First-principles data

When interstitial hydrogen in a monoclinic ZrO$_{2}$(010) stack between TiN(001) electrodes, enriched by 5.5 O per nm² (3.3 Å into the electrode, measured from interface 1, 9.2×10¹³/cm²) is calculated with DFT (r2SCAN) (remark: one site in one model; only metastable here), the nearest-neighbor distance of the H atom, to Ti is 1.75 Å and the Bader charge of the H atom is -0.40 e.
When interstitial H in a stack of orthorhombic Hf0.5Zr0.5O2 between TiN(111) electrodes (2.6 Å inside the electrode from interface 1, 6.3×10¹³ per cm²) is calculated with DFT (r2SCAN) (remark: one site in one model), the nearest-neighbor distance of the H atom, to Ti is 1.74 Å and the Bader charge of the H atom is -0.41 e.